Simulation summary

crystal & system & functional & remark & work function change upon coating [eV] \\
\hline
bare W(110) & ordered monolayer of the carboxylic acid C7H5F9O2 (R-COOH → RCOO* + ½ H2, R = 1H,1H,2H,2H-perfluorohexyl), 3.54 molecules per nm², 1 per cell & rev-vdW-DF2 & this kind of calculation missed its lab check; such changes were mostly too negative; a carboxylate has bent over, and binds through its carbon too & 0.79 \\